Simulation summary

Ir diffusion in bulk Rh was studied in GGA-PBEsol (remark: the same calculation in r2SCAN missed its lab check), where its relative energy of substitutional Ir, referenced to the most stable Ir state there equals 0.00 eV and its energy of substitutional Ir paired with an Rh-site vacancy, relative to the lowest-energy Ir state there equals 2.02 eV.